First-principles data

formula, space group, system, functional, remark, result
zinc-blende SiGe, F-43m, "P on Ge's site next to a vacancy of Si, an ordered alloy, net spin 1 μB at charge 0 and 2 μB at charge -1", HISS, "the spin is unsure; the carrier changes its orbital on the way; from an extrapolated curve; such barriers missed their lab check, and real ones can be far lower", "classical hole-capture energy barrier from the crossing of the configuration-coordinate curves, initial charge -1 0.33 eV"
diamond cubic Si, #227, "Bi-Te pair (Bi_{Si}–Te_{Si}), M_tot = 0 μ_B at q = +1, M_tot = 1 μ_B at q = 0", DD-r²SCAN, "it has rearranged away from the named sites; from an extrapolated curve; such barriers missed their lab check, and real ones can be far lower", classical barrier for electron capture at charge state +1 (configuration-coordinate diagram) 0.12 eV